Calculated properties

Calculations on the F recoil in aluminum trifluoride (α-AlF3, recoil atom with 2 Al neighbours, 176 atoms, 0 K, launched along [-0.74 -0.26 1 0.58] at 97° to the nearest bonded neighbour, passing 0.1 Å from the F atom 2.9 Å along the track, one 24.8 eV trajectory) with r2SCAN molecular dynamics yield a number of aluminum vacancies remaining of 0.00, a number of fluorine vacancies remaining of 1, a residual misplaced atom count (interstitial, shifted or anti-site) of 1, a number of replacement atoms (excluding antisites) of 1 and a distance between the initial and final positions of the primary knock-on atom (PKA) of 2.9 Å.